DFT results

## CMo₂N₂Nb₂ [Imm2]
r2SCAN+rVV10 results
density of states N(E) averaged over approximately EF ± 0.2 eV: 0.397 states/eV per atom

## C₃GeSi₆ [R3m], at a pressure of 1.5 GPa
GFN1-xTB (tight binding) results
remark: doubtful: the cell's symmetry or starting geometry may have kept it from a lower structure
density of states N(E) averaged over approximately EF ± 0.2 eV: 0.353 states/eV per atom